Computed values

* LaAuSi in I-4m2, No. 119: MACE-MPA-0 (machine-learned potential) (remark: without LO-TO splitting) ω_max(Γ) 350 cm^-1
* AuAg4Sn in C2/m, No. 12: PET-OMat-S (machine-learned potential) E_form -0.05 eV atom⁻¹